Q: What does r²SCAN give for a P substitutional on S in ordered ZnSe<sub>0.25</sub>S<sub>0.75</sub> in P-43m, No. 215 (alloy with an ordered atomic arrangement)?
A: The nearest-neighbour P–Zn distance, charge state 0 is 2.30 angstrom and the magnitude of the P displacement from its lattice site for defect charge 0 is 0.06 angstrom.

Q: What does HSE06 give for P on Se's site in MgZnSe2 in P-4m2 (an ordered alloy)?
A: The nearest-neighbour P–Zn distance, charge state 0 is 2.34 angstrom and the magnitude of the P displacement from its lattice site for defect charge 0 is 0.13 angstrom.